DFT results

With r2SCAN+SOC, we obtain for a (010) slab of Pd2Cu3Ga8 [Cmmm, no. 65] (12.3 Å film) (remark: doubtful) a density of states N(E) averaged over approximately E_F ± 0.2 eV of 0.261 states/eV per atom.

Calculations on Ti2Nb [I4/mmm, no. 139] with LDA yield a density of states N(E) averaged over approximately E_F ± 0.2 eV of 1.720 states/eV per atom and an average Fermi velocity of 2.688 10⁵ m/s.

With GGA-PBEsol, we obtain for a (100) slab of Nb2TiVO8 [Imm2, no. 44] (10.0 Å film) (remark: doubtful: a label or description may not fit the structure that was computed) a density of states N(E) averaged over approximately E_F ± 0.2 eV of 0.289 states/eV per atom, a spin polarization P close to the Fermi level of 44.24 % and a maximum atom-resolved spin moment of 1.528 μB.

With GGA-PBEsol, we obtain for Ti3TaW4 [Cmm2, no. 35] a density of states N(E) averaged over approximately E_F ± 0.2 eV of 1.173 states/eV per atom.